Computed values

an isolated pair of neutral Ga and Zr atoms, lowest electronic state found, relative to the separate atoms by scalar-relativistic r2SCAN (remark: not checked against measurements) -> energy relative to the separated atoms at R = 0.7 Å 590.2 eV, energy relative to the separated atoms at R = 0.8 Å 348.2 eV, energy relative to the separated atoms at R = 0.9 Å 217.0 eV
phosphorus–tungsten neutral-atom pair in isolation, ΔE = E$_{pair}$ − ΣE_atom, lowest electronic state identified by scalar-relativistic LDA (remark: not checked against measurements; lacks spin-orbit coupling, which matters here) -> energy relative to the separated atoms at R = 0.9 Å 188.4 eV, energy relative to the separated atoms at R = 1 Å 117.0 eV, energy relative to the separated atoms at R = 1.1 Å 73.16 eV, energy relative to the separated atoms at R = 1.2 Å 45.91 eV, energy relative to the separated atoms at R = 1.3 Å 27.76 eV, energy relative to the separated atoms at R = 1.4 Å 15.97 eV
potassium–antimony neutral-atom pair in isolation, ΔE = E$_{pair}$ − ΣE_atom, lowest electronic state identified by scalar-relativistic Hartree-Fock (remark: not checked against measurements) -> energy relative to the separated atoms at R = 0.25 Å 10051.3 eV, energy relative to the separated atoms at R = 0.3 Å 6648.0 eV, energy relative to the separated atoms at R = 0.35 Å 4488.4 eV, energy relative to the separated atoms at R = 0.4 Å 3158.1 eV, energy relative to the separated atoms at R = 0.45 Å 2300.1 eV, energy relative to the separated atoms at R = 0.5 Å 1727.5 eV
carbon–iodine neutral-atom pair in isolation, ΔE = E$_{pair}$ − ΣE_atom, lowest electronic state identified by scalar-relativistic CCSD(T) (remark: not checked against measurements) -> energy relative to the separated atoms at R = 1.8 Å -2.242 eV, energy relative to the separated atoms at R = 2 Å -2.821 eV
chlorine–yttrium neutral-atom pair in isolation, ΔE = E$_{pair}$ − ΣE_atom, lowest electronic state identified by scalar-relativistic MP2 (remark: not checked against measurements) -> energy relative to the separated atoms at R = 0.2 Å 11992.2 eV, energy relative to the separated atoms at R = 0.35 Å 3332.1 eV, energy relative to the separated atoms at R = 0.4 Å 2406.3 eV, energy relative to the separated atoms at R = 0.45 Å 1721.4 eV, energy relative to the separated atoms at R = 0.5 Å 1251.5 eV, energy relative to the separated atoms at R = 0.6 Å 717.2 eV
cobalt–rubidium neutral-atom pair in isolation, ΔE = E$_{pair}$ − ΣE_atom, lowest electronic state identified by scalar-relativistic Hartree-Fock (remark: not checked against measurements) -> energy relative to the separated atoms at R = 2 Å 4.877 eV, energy relative to the separated atoms at R = 2.2 Å 3.623 eV, energy relative to the separated atoms at R = 2.4 Å 2.649 eV
sodium–cadmium neutral-atom pair in isolation, ΔE = E$_{pair}$ − ΣE_atom, lowest electronic state identified by scalar-relativistic CCSD(T) (remark: not checked against measurements) -> energy relative to the separated atoms at R = 0.2 Å 9639.1 eV, energy relative to the separated atoms at R = 0.25 Å 5922.6 eV, energy relative to the separated atoms at R = 0.3 Å 3893.3 eV, energy relative to the separated atoms at R = 0.35 Å 2711.8 eV, energy relative to the separated atoms at R = 0.4 Å 1949.8 eV, energy relative to the separated atoms at R = 0.45 Å 1411.3 eV
palladium–tantalum neutral-atom pair in isolation, ΔE = E$_{pair}$ − ΣE_atom, lowest electronic state identified by scalar-relativistic r2SCAN (remark: not checked against measurements; lacks spin-orbit coupling, which matters here) -> energy relative to the separated atoms at R = 1.8 Å 0.493 eV, energy relative to the separated atoms at R = 2 Å -2.415 eV, energy relative to the separated atoms at R = 2.2 Å -3.220 eV
an isolated pair of neutral V and W atoms, lowest electronic state found, relative to the separate atoms by scalar-relativistic ωB97M-V (remark: not checked against measurements) -> energy relative to the separated atoms at R = 0.3 Å 9475.7 eV, energy relative to the separated atoms at R = 0.35 Å 6315.3 eV, energy relative to the separated atoms at R = 0.4 Å 4300.0 eV, energy relative to the separated atoms at R = 0.45 Å 2994.3 eV, energy relative to the separated atoms at R = 0.5 Å 2139.5 eV, energy relative to the separated atoms at R = 0.6 Å 1161.4 eV
nitrogen–molybdenum neutral-atom pair in isolation, ΔE = E$_{pair}$ − ΣE_atom, lowest electronic state identified by scalar-relativistic ωB97M-V (remark: not checked against measurements) -> energy relative to the separated atoms at R = 1 Å 31.07 eV, energy relative to the separated atoms at R = 1.1 Å 14.63 eV, energy relative to the separated atoms at R = 1.2 Å 5.116 eV, energy relative to the separated atoms at R = 1.3 Å -0.345 eV, energy relative to the separated atoms at R = 1.4 Å -3.310 eV, energy relative to the separated atoms at R = 1.5 Å -4.682 eV
iron–krypton neutral-atom pair in isolation, ΔE = E$_{pair}$ − ΣE_atom, lowest electronic state identified by scalar-relativistic CCSD(T) (remark: not checked against measurements) -> energy relative to the separated atoms at R = 1.4 Å 21.42 eV, energy relative to the separated atoms at R = 1.6 Å 9.973 eV, energy relative to the separated atoms at R = 1.8 Å 4.930 eV, energy relative to the separated atoms at R = 2.6 Å 0.634 eV, energy relative to the separated atoms at R = 2.8 Å 0.418 eV, energy relative to the separated atoms at R = 3 Å 0.255 eV
titanium–niobium neutral-atom pair in isolation, ΔE = E$_{pair}$ − ΣE_atom, lowest electronic state identified by scalar-relativistic LDA (remark: not checked against measurements) -> energy relative to the separated atoms at R = 0.25 Å 9389.4 eV, energy relative to the separated atoms at R = 0.3 Å 6228.8 eV, energy relative to the separated atoms at R = 0.35 Å 4218.4 eV, energy relative to the separated atoms at R = 0.4 Å 2911.2 eV, energy relative to the separated atoms at R = 0.45 Å 2084.7 eV, energy relative to the separated atoms at R = 0.5 Å 1532.2 eV
hydrogen–neon neutral-atom pair in isolation, ΔE = E$_{pair}$ − ΣE_atom, lowest electronic state identified by scalar-relativistic PBE0 (remark: not checked against measurements) -> energy relative to the separated atoms at R = 0.05 Å 2137.5 eV, energy relative to the separated atoms at R = 0.07 Å 1381.3 eV, energy relative to the separated atoms at R = 0.1 Å 842.8 eV, energy relative to the separated atoms at R = 0.125 Å 603.8 eV, energy relative to the separated atoms at R = 0.15 Å 450.2 eV, energy relative to the separated atoms at R = 0.2 Å 268.0 eV
phosphorus–chromium neutral-atom pair in isolation, ΔE = E$_{pair}$ − ΣE_atom, lowest electronic state identified by scalar-relativistic Hartree-Fock (remark: not checked against measurements) -> energy relative to the separated atoms at R = 1.8 Å 2.764 eV, energy relative to the separated atoms at R = 2 Å 0.836 eV
oxygen–neon neutral-atom pair in isolation, ΔE = E$_{pair}$ − ΣE_atom, lowest electronic state identified by scalar-relativistic Hartree-Fock (remark: not checked against measurements) -> energy relative to the separated atoms at R = 1.3 Å 6.548 eV, energy relative to the separated atoms at R = 1.4 Å 5.443 eV, energy relative to the separated atoms at R = 1.5 Å 3.682 eV, energy relative to the separated atoms at R = 1.6 Å 2.449 eV, energy relative to the separated atoms at R = 1.8 Å 1.072 eV, energy relative to the separated atoms at R = 2 Å 0.463 eV
an isolated pair of neutral P and Kr atoms, lowest electronic state found, relative to the separate atoms by scalar-relativistic CCSD(T) (remark: not checked against measurements) -> energy relative to the separated atoms at R = 1.1 Å 78.43 eV, energy relative to the separated atoms at R = 1.2 Å 53.07 eV, energy relative to the separated atoms at R = 1.3 Å 35.77 eV, energy relative to the separated atoms at R = 1.4 Å 24.16 eV, energy relative to the separated atoms at R = 1.5 Å 16.45 eV, energy relative to the separated atoms at R = 1.6 Å 11.35 eV
neon–lutetium neutral-atom pair in isolation, ΔE = E$_{pair}$ − ΣE_atom, lowest electronic state identified by scalar-relativistic LDA (remark: not checked against measurements) -> energy relative to the separated atoms at R = 0.25 Å 6798.2 eV, energy relative to the separated atoms at R = 0.3 Å 4387.2 eV, energy relative to the separated atoms at R = 0.35 Å 2907.2 eV, energy relative to the separated atoms at R = 0.4 Å 1994.9 eV, energy relative to the separated atoms at R = 0.45 Å 1415.0 eV, energy relative to the separated atoms at R = 0.5 Å 1027.6 eV
beryllium–tantalum neutral-atom pair in isolation, ΔE = E$_{pair}$ − ΣE_atom, lowest electronic state identified by scalar-relativistic LDA (remark: not checked against measurements; lacks spin-orbit coupling, which matters here) -> energy relative to the separated atoms at R = 2.2 Å -1.756 eV
krypton–rhenium neutral-atom pair in isolation, ΔE = E$_{pair}$ − ΣE_atom, lowest electronic state identified by scalar-relativistic PBE0 (remark: not checked against measurements) -> energy relative to the separated atoms at R = 0.35 Å 9184.6 eV, energy relative to the separated atoms at R = 0.4 Å 6298.3 eV, energy relative to the separated atoms at R = 0.45 Å 4446.1 eV, energy relative to the separated atoms at R = 0.5 Å 3175.4 eV, energy relative to the separated atoms at R = 0.6 Å 1664.3 eV, energy relative to the separated atoms at R = 0.7 Å 941.5 eV
pair of neutral Ga atoms in vacuum, ΔE = E$_{pair}$ − ΣE_atom, lowest electronic state identified by scalar-relativistic PBE0 (remark: not checked against measurements) -> energy relative to the separated atoms at R = 0.25 Å 9824.2 eV, energy relative to the separated atoms at R = 0.3 Å 6465.2 eV, energy relative to the separated atoms at R = 0.35 Å 4298.8 eV, energy relative to the separated atoms at R = 0.4 Å 2917.4 eV, energy relative to the separated atoms at R = 0.45 Å 2060.0 eV, energy relative to the separated atoms at R = 0.5 Å 1505.3 eV
lithium–aluminum neutral-atom pair in isolation, ΔE = E$_{pair}$ − ΣE_atom, lowest electronic state identified by scalar-relativistic LDA (remark: not checked against measurements) -> energy relative to the separated atoms at R = 0.6 Å 87.36 eV, energy relative to the separated atoms at R = 0.7 Å 52.99 eV, energy relative to the separated atoms at R = 0.8 Å 33.45 eV, energy relative to the separated atoms at R = 0.9 Å 22.08 eV, energy relative to the separated atoms at R = 1 Å 15.22 eV, energy relative to the separated atoms at R = 1.1 Å 10.85 eV
pair of neutral F atoms in vacuum, ΔE = E$_{pair}$ − ΣE_atom, lowest electronic state identified by scalar-relativistic LDA (remark: not checked against measurements) -> energy relative to the separated atoms at R = 0.07 Å 10520.5 eV, energy relative to the separated atoms at R = 0.1 Å 6245.5 eV, energy relative to the separated atoms at R = 0.125 Å 4372.3 eV, energy relative to the separated atoms at R = 0.15 Å 3210.3 eV, energy relative to the separated atoms at R = 0.2 Å 1927.3 eV, energy relative to the separated atoms at R = 0.25 Å 1260.8 eV
xenon–lanthanum neutral-atom pair in isolation, ΔE = E$_{pair}$ − ΣE_atom, lowest electronic state identified by scalar-relativistic PBE0 (remark: not checked against measurements) -> energy relative to the separated atoms at R = 2.4 Å 3.214 eV, energy relative to the separated atoms at R = 2.6 Å 1.526 eV, energy relative to the separated atoms at R = 2.8 Å 0.691 eV, energy relative to the separated atoms at R = 3 Å 0.299 eV, energy relative to the separated atoms at R = 3.25 Å 0.104 eV, energy relative to the separated atoms at R = 3.5 Å 0.039 eV
an isolated pair of neutral Lu and Au atoms, lowest electronic state found, relative to the separate atoms by scalar-relativistic ωB97M-V (remark: not checked against measurements) -> energy relative to the separated atoms at R = 0.45 Å 7437.1 eV, energy relative to the separated atoms at R = 0.5 Å 5232.7 eV, energy relative to the separated atoms at R = 0.6 Å 2648.7 eV, energy relative to the separated atoms at R = 0.7 Å 1443.5 eV, energy relative to the separated atoms at R = 0.8 Å 822.4 eV, energy relative to the separated atoms at R = 0.9 Å 482.7 eV
chlorine–thallium neutral-atom pair in isolation, ΔE = E$_{pair}$ − ΣE_atom, lowest electronic state identified by scalar-relativistic Hartree-Fock (remark: not checked against measurements; lacks spin-orbit coupling, which matters here) -> energy relative to the separated atoms at R = 1 Å 160.4 eV, energy relative to the separated atoms at R = 1.1 Å 105.6 eV, energy relative to the separated atoms at R = 1.2 Å 70.59 eV, energy relative to the separated atoms at R = 1.3 Å 47.23 eV, energy relative to the separated atoms at R = 1.4 Å 31.25 eV, energy relative to the separated atoms at R = 1.5 Å 20.17 eV
beryllium–platinum neutral-atom pair in isolation, ΔE = E$_{pair}$ − ΣE_atom, lowest electronic state identified by scalar-relativistic PBE0 (remark: not checked against measurements) -> energy relative to the separated atoms at R = 0.45 Å 683.4 eV, energy relative to the separated atoms at R = 0.5 Å 499.1 eV, energy relative to the separated atoms at R = 0.6 Å 281.1 eV
nickel–zinc neutral-atom pair in isolation, ΔE = E$_{pair}$ − ΣE_atom, lowest electronic state identified by scalar-relativistic PBE0 (remark: not checked against measurements) -> energy relative to the separated atoms at R = 1.2 Å 34.92 eV, energy relative to the separated atoms at R = 1.3 Å 21.77 eV, energy relative to the separated atoms at R = 1.4 Å 13.45 eV, energy relative to the separated atoms at R = 1.5 Å 8.261 eV, energy relative to the separated atoms at R = 1.6 Å 5.030 eV, energy relative to the separated atoms at R = 1.8 Å 1.422 eV
yttrium–tungsten neutral-atom pair in isolation, ΔE = E$_{pair}$ − ΣE_atom, lowest electronic state identified by scalar-relativistic MP2 (remark: not checked against measurements) -> energy relative to the separated atoms at R = 0.6 Å 1745.1 eV, energy relative to the separated atoms at R = 0.7 Å 991.4 eV, energy relative to the separated atoms at R = 0.8 Å 591.5 eV, energy relative to the separated atoms at R = 0.9 Å 359.2 eV, energy relative to the separated atoms at R = 1 Å 220.0 eV
ruthenium–tellurium neutral-atom pair in isolation, ΔE = E$_{pair}$ − ΣE_atom, lowest electronic state identified by scalar-relativistic MP2 (remark: not checked against measurements; far from CCSD(T), as second order isn't enough) -> energy relative to the separated atoms at R = 1.6 Å 15.02 eV
xenon–platinum neutral-atom pair in isolation, ΔE = E$_{pair}$ − ΣE_atom, lowest electronic state identified by scalar-relativistic Hartree-Fock (remark: not checked against measurements; lacks spin-orbit coupling, which matters here) -> energy relative to the separated atoms at R = 2 Å 4.590 eV, energy relative to the separated atoms at R = 2.2 Å 2.065 eV, energy relative to the separated atoms at R = 2.4 Å 1.204 eV
an isolated pair of neutral C and Ru atoms, lowest electronic state found, relative to the separate atoms by scalar-relativistic r2SCAN (remark: not checked against measurements) -> energy relative to the separated atoms at R = 1 Å 25.28 eV, energy relative to the separated atoms at R = 1.1 Å 10.75 eV, energy relative to the separated atoms at R = 1.2 Å 2.466 eV, energy relative to the separated atoms at R = 1.3 Å -2.195 eV, energy relative to the separated atoms at R = 1.4 Å -4.663 eV
copper–molybdenum neutral-atom pair in isolation, ΔE = E$_{pair}$ − ΣE_atom, lowest electronic state identified by scalar-relativistic CCSD(T) (remark: not checked against measurements) -> energy relative to the separated atoms at R = 0.7 Å 559.3 eV, energy relative to the separated atoms at R = 0.8 Å 320.1 eV, energy relative to the separated atoms at R = 0.9 Å 192.1 eV, energy relative to the separated atoms at R = 1.4 Å 18.97 eV, energy relative to the separated atoms at R = 1.8 Å 2.022 eV, energy relative to the separated atoms at R = 2 Å -0.228 eV